Calculated properties

Calculations on a free-standing 3.92 nm thick (0001) film of Ta2N (P-3m1) (24 atomic layers, both faces Ta-terminated and cut 1.26 Å above the next N layer) with r²SCAN (remark: not checked against measurements) yield an E − E_bulk per atom at 0 K of 0.132 eV per atom and an excess energy per unit nominal surface area at 0 K of 3.09 J m-2. With HSE06, we obtain for V_O+H near the interface of Al2O3 and In-terminated InAs(001) (0.4 Å into the amorphous Al2O3 from interface 1, the upper cation-terminated (001) face of InAs against Al2O3) (remark: one site in one model; includes a wider rearrangement of the stack; a lower structure may be missing; not checked against measurements) an E_bind(H) referenced to H interstitial 4.5 Å deep in a-Al2O3, EF = (EV + EC)/2 of InAs, positive for binding of -1.33 eV and a hydrogen binding energy relative to the interstitial 4.5 Å inside amorphous Al2O3, with the Fermi level at the InAs conduction band minimum (positive if bound) of -1.08 eV. Calculations on an O atom (neighbours Ga at 1.83 Å (which has 4 O), Zn at 1.92 Å (3 O), Zn at 1.92 Å (4 O); 2.86 Å from the defect) at an O vacancy (charge 0; the missing O was bonded to 1 Ga and 2 Zn; nearest metals Ga at 1.5 Å, Zn at 1.6 Å, Zn at 1.7 Å, Zn at 3.5 Å and Zn at 3.6 Å) in gallium zinc oxide (amorphous, 1 Ga per 1 Zn) (1 eV broadening, energy scale calibrated to ZnO's measured peak) with r²SCAN with a full core hole (remark: not checked against measurements; a learned potential made the glass) yield an O K-edge absorption intensity at the top of peak 1 of 4 (as a cross section) of 0.99 Mb, an oxygen K-edge photoabsorption cross section at peak 2 of 4 of 0.84 Mb, an absolute height of the 3rd of 4 oxygen K-edge absorption peaks of 0.81 Mb and an O K-edge absorption cross section at the 4th of 4 peaks of 0.53 Mb. Calculations on an H on metal at an O vacancy holding two H (charge +2) in gallium zinc oxide (amorphous, 2 Ga per 1 Zn) with HSE06 on r²SCAN geometries (remark: such values missed their lab check, which had only other elements; a learned potential made the glass; some sites include a lasting rearrangement of the glass) yield a mean abs(C_Q) for ²H over 8 sites of 0.076 MHz, a ²H C_Q magnitude (min. of 8 sites) of 0.060 MHz, a maximum magnitude of the ²H quadrupolar coupling constant C_Q over 8 sites of 0.095 MHz, a ²H NQCC (C_Q) magnitude scatter (1σ, N = 8 sites) of 0.012 MHz, a mean magnitude of the nuclear quadrupole coupling constant C_Q of ²H over the 4 sites bonded to 2 Ga of 0.070 MHz and an average absolute quadrupolar coupling constant C_Q of H-2, 4 sites bonded to 1 Ga and 1 Zn of 0.083 MHz. With HSE06 on r²SCAN geometries, we obtain for a single interstitial Ag atom in a-SiOCN:H with 11% H (charge -1, Fermi level at mid-gap, mean over cells' lowest sites) (remark: not checked against measurements; the glass is a bond-switching model) an E_sol vs. isolated Ag atom of 0.12 eV. Calculations on Os diffusion by exchange with a vacancy in TaSi2 (P6_222) (on Ta's site, paired with a vacancy of Ta, rich limits set by the pure elements or spontaneous vacancies, ignoring other compounds) with RPBE on r²SCAN geometries (remark: the same calculation in r2SCAN missed its lab check; an upper bound; diffusion in real samples may be far faster) yield an activation energy of diffusion with equilibrium vacancies, Ta-rich of 8.22 eV and an activation energy of diffusion with equilibrium vacancies, Si-rich of 6.89 eV. Calculations on the gas-phase formation of WH2Br3 and AlH2Br from WHBr4 and AlH3 via ligand exchange with ωB97M-V//ωB97X-D3(BJ) (remark: not checked against measurements; strong spin-orbit coupling is left out) yield an enthalpy of reaction at 298 K of -86.5 kJ/mol, a free enthalpy of reaction ΔrG at 100 °C and 1 bar of -98.7 kJ/mol, a free enthalpy of reaction ΔrG at 200 °C and 1 bar of -102.5 kJ/mol, a free enthalpy of reaction ΔrG at 300 °C and 1 bar of -106.4 kJ/mol and a free enthalpy of reaction ΔrG at 400 °C and 1 bar of -110.4 kJ/mol. With r²SCAN+rVV10 with HSE06 band edges, we obtain for substitutional Au on the Sb site (Au_Sb) in stibnite Sb2S3 (on the 4c site with 6 S neighbours at a mean 2.84 Å, in the growth that favours it most, with chemical potentials relative to the elements of -0.18 eV for Au and -0.8 eV for Sb) (remark: not checked against measurements) a formation energy in the +2 charge state with the Fermi level at the valence band maximum of 0.29 eV, a formation energy in the +1 charge state with the Fermi level at the valence band maximum of 1.02 eV, a formation energy in the 0 charge state with the Fermi level at the valence band maximum of 0.81 eV, a formation energy in the -1 charge state with the Fermi level at the valence band maximum of 1.66 eV, a formation energy in the -2 charge state with the Fermi level at the valence band maximum of 2.49 eV and a defect formation enthalpy with the Fermi energy at midgap of 0.67 eV. Calculations on the reaction HI* → H* + I* on Ru(0001) precovered with 2.9 tmm per nm² (1.02 nm² cell, tmm: trimethylenemethane) with r²SCAN+rVV10//rev-vdW-DF2 (remark: the same calculation in rev-vdW-DF2 missed its lab check on clean surfaces' barriers; any barrier to entering the layer is left out) yield a transition-state energy relative to the gas-phase reactant of -0.15 eV. Calculations on In_Mg-doped MgZnO2 (Pmc21) at 6.25% site fraction, 1.3×10²¹ In/cm³ (ordered alloy, periodic array of neutral dopants, at the undoped r2SCAN lattice, no spin-orbit coupling) with HSE06 on r²SCAN geometries (remark: this method missed its lab check) yield an optical effective mass along a of the undoped host in the rigid-band approximation at the same electron concentration of 0.480 m0, an optical mass for E ∥ b in the rigid-band model of the undoped crystal at matched electron density of 0.496 m0 and a c-axis optical effective mass of the undoped host at the same electron density in the rigid-band approximation of 0.488 m0. Calculations on gaseous GaCpMe2 (name: (cyclopentadienyl)dimethylgallium) with G0W0@ωB97X-D3(BJ)//ωB97X-D3(BJ) yield an electron binding energy of occupied level 1, numbered downward from the highest with degenerate levels taken together of 8.4 eV. Calculations on the removal of one surface atom as SrF2(g) on SrTiO3(001) (tetragonal, SrO-terminated), starting from the bare surface, with 2.5 O per square nanometre exchanged for 2 F apiece (1.21 nm² cell) with HSE06//r²SCAN+rVV10 (remark: not checked against measurements; an upper bound) yield a ΔE_removal at the most favorable site found, with any ligands drawn from the surface of 3.39 eV. With optB88-vdW//rev-vdW-DF2, we obtain for the elementary step SiH3N(CH3)2* → N(CH3)2* + SiH3* over Mo/Si-terminated MoSi2(110) (tetragonal phase) (remark: not checked against measurements) a ΔrE for separately adsorbed species of 0.20 eV. With DD-RSH-CAM, we obtain for substitutional K on the Si site (K_Si) in zircon-type HfSiO4 a highest thermodynamically stable charge state of 3 e and a lowest stable defect charge state of -3 e. Calculations on Er on Nb's site in B-Nb2O5 (C2/c) with r²SCAN yield an Er–O nearest-neighbour bond length for charge 0 of 2.12 Å, an off-center displacement of Er (charge state 0) of 0.06 Å, an Er–O nearest-neighbour bond length for charge -2 of 2.09 Å and an off-center displacement of Er (charge state -2) of 0.07 Å. With r²SCAN+rVV10//rev-vdW-DF2, we obtain for the reaction Al(Me-amd)(CH3)2* → Al(Me-amd)(CH3)* + CH3* on Al/Cu-terminated θ-CuAl2(101) (Me-amd: N,N'-dimethylacetamidinate) (remark: this method puts whole depositions too far uphill) a ΔrE for separately adsorbed species of -0.36 eV. Calculations on scandium-doped HfO2 in the polar Pca2_1 phase, Sc on 6.25% of cation sites with compensating V_O on 1.56% of O sites ((111) film at -3% biaxial strain, one quasi-random Hf30Sc2O63 cell, uniform polarization reversal with oxygen crossing the cation planes, through Pbcm) with HSE06 on r²SCAN+rVV10 geometries yield a theoretical VBM–CBM gap (at the transition state) of 4.71 eV. With r²SCAN, we obtain for a Ga atom (bonded to 4 O and 1 H; to 4 O without the defect; 1.94 Å from the defect) at an O vacancy with one H 2.6 Å away (charge -1; as H on metal; the missing O was bonded to 3 In; the metals nearest to the vacant site are In at 1.5 Å, In at 2.0 Å, In at 2.3 Å, Ga at 3.1 Å and Zn at 3.2 Å) in a-InGaZnO (In:Ga:Zn = 2:3:1) (remark: such values missed their lab check; a learned potential made the glass; metals trap two of the electrons, and in HSE06 such forms are almost never as stable as charge +1) a C_Q(⁷¹Ga) of -19.3 MHz and an EFG asymmetry parameter η of 0.50. Calculations on a Zn atom (neighbours O at 1.91, 1.93 and 1.94 Å; nearest metal Zn at 3.14 Å; 2.66 Å from the defect) at an O vacancy (charge +2; the missing O was bonded to 3 In and 1 Zn; nearest metals In at 2.2 Å, In at 2.4 Å, Zn at 2.7 Å, In at 2.7 Å and Zn at 2.9 Å) in amorphous In-Ga-Zn oxide (In:Ga:Zn = 3:1:1) with LAK on r²SCAN geometries (remark: such values missed their lab check; a learned potential made the glass) yield a zinc-67 quadrupolar coupling C_Q of 49.7 MHz and an EFG asymmetry parameter η of 0.21. With RPBE//rev-vdW-DF2, we obtain for the reaction SiHOC(CF3)(CHC(CF3)(O))* → hfac* + SiH* on Rh(100) (hfac: hexafluoroacetylacetonate) a transition-state energy relative to the adsorbed reactant of 0.22 eV. With PBEsol on r²SCAN geometries, we obtain for Os migration by the vacancy mechanism in Mo3Al (Pm-3n) (on Mo's site, paired with a vacancy of Mo) (remark: the same calculation in r2SCAN missed its lab check; an upper bound) an activation energy of diffusion at a fixed vacancy concentration of 3.13 eV. Calculations on an O atom (neighbours Zn at 1.88 Å (which has 4 O), Zn at 1.98 Å (4 O), Zn at 2.01 Å (4 O), In at 2.27 Å (5 O)) in a-InGaZnO (In:Ga:Zn = 1:1:2) (defect-free, quenched sample 7, 1 eV broadening, energy scale calibrated to ZnO's measured peak) with r²SCAN with half a core hole (remark: such values missed their lab check; a learned potential made the glass) yield a rising-edge energy at 0.25 Mb in the O K-edge absorption spectrum of 531.55 eV, an O K-edge XAS centroid (528–548 eV) of 538.94 eV, an energy position of peak 1 of 5 in the O K-edge X-ray absorption near-edge structure of 533.3 eV, an energy of the 2nd of 5 maxima in the oxygen K-edge X-ray absorption spectrum of 535.8 eV, an O K-edge XANES peak position (peak 3 of 5) of 540.2 eV and a 4th peak energy in O K-XANES (of 5 peaks) of 542.7 eV. Calculations on an interstitial C atom close to the interface between SiO2 and 4H-SiC(11-20) (2.5 Å into the amorphous SiO2 from interface 2, bonded to 2 O + 1 Si at charge +2, bonded to 2 O + 1 Si at charge -2) with HSE06 (remark: one site in one model; its rebonding leaves an atom further out short of a bond; the defect moves or rebonds away from this site) yield a net spin magnetic moment in charge state +2 of 0.00 Bohr magnetons, a shortest interatomic distance from the C atom to a bonded neighbour, O, charge state +2 of 1.188 Å and an atomic charge of C in the intrinsic atomic orbital basis, charge state +2 of 0.33 e. With HSE06, we obtain for an Al interstitial defect (Al_i) in sphalerite (ZnS) (remark: this charge state isn't settled) an Al–S nearest-neighbour bond length for charge -1 of 2.25 Å. With LAK on r²SCAN geometries, we obtain for an In atom (bonded to 5 O at 2.07 to 2.19 Å) (the higher in coupling of 2 such) in amorphous In-Ga-Zn oxide (In:Ga:Zn = 3:2:1) (defect-free, quenched sample 6) (remark: such values missed their lab check, which had only other elements; a learned potential made the glass) a C_Q(¹¹⁵In) of 162 MHz. Calculations on the reaction SiBrCl3* → SiCl3* + Br* on Si-terminated HfSi(210) (axes b < c < a) with RPBE//rev-vdW-DF2 (remark: not checked against measurements) yield a ΔrE for separately adsorbed species of -1.84 eV. Calculations on the reaction IrF6* → IrF5* + F* on Si-terminated IrSi(011) (axes b < a < c) precovered with 3.8 N(CH3)2 per nm² (1.57 nm² cell) with RPBE//rev-vdW-DF2 (remark: the layer rearranges into a higher form than its reference, and a lower one may exist; the clean surface's value is doubtful) yield a change in transition-state energy from the clean surface, with both energies relative to the gas of 0.72 eV. Calculations on 1.3×10²¹ cm⁻³ Pb-doped SiC (polytype 4H, P63mc, C-site dopant fraction 2.78%) (periodic array of neutral dopants, site beside 4 Si (hexagonal), at the undoped r2SCAN lattice, site symmetry 3m, no spin-orbit coupling) with r²SCAN (remark: not checked against measurements; another form is close in energy, and other methods may prefer it) yield an rms electron–defect scattering matrix element of the dopant multiplied by supercell volume Ω, for q = 0.79 Å⁻¹ at 0.40 eV from the conduction band edge of 80 eV Å³. With DD-r²SCAN, we obtain for a Na interstitial defect neighboring substitutional Hf on the Si site (Na_i–Hf_Si) in alpha-quartz SiO2 (net spin 0 μB at charge +1 and 1 μB at charge 0) (remark: one charge is never the lowest (negative U); from an extrapolated curve; such values missed their lab check) a structural relaxation energy of the q = 0 state from the atomic positions of the q = +1 state of 1.83 eV and a Huang–Rhys factor in charge state 0, starting from the geometry of charge state +1 of 60. Calculations on the reaction SnCl2(g) → SnCl2* (addition to dangling bonds; the Sn atom bridges the two sites) at the two atoms of one dimer (bare Ge and bare Ge) on otherwise Cl-covered Si(001)-2×1 (2.36 nm² cell) with HSE06-D3(BJ)//r²SCAN+rVV10 (remark: not checked against measurements) yield an E(product) − E(separated reactants) of -1.18 eV. With r²SCAN ΔSCF on r²SCAN+rVV10 geometries, we obtain for a surface Zn atom (bonded to 4 O, and to O of the adsorbate; 1.2 Å below the adsorbate-free surface's top heavy atom) beside reacted H2O2 (split into HO2 (on Zn) and H (on O)) on ZnO(0001) (wurtzite, hydroxylated, 5.6 bridging OH/nm²) (coverage 0.92 per nm²) (remark: the slab has an unscreened polarization field; the slab's own field lowers the top's lines by roughly 0.2 eV against the substrate's; other products may be lower) a XPS chemical shift of Zn 2p3/2 from the substrate component of 0.07 eV and a Zn 2p3/2 initial-state shift vs. the substrate line of -0.27 eV. Calculations on a Cu interstitial defect neighboring substitutional Ga on the Al site (Cu_i–Ga_Al) in α-Al2O3 (charge +3, spin 1, about C1 symmetry, nucleus: Cu with 6 O at 1.90 to 1.92 Å and 1 Al at 2.28 Å, part of the defect and with the most spin) with DD-PBE0 on HSE06 geometries yield a net unpaired spin inside the atomic Voronoi polyhedron of 1.045 electrons.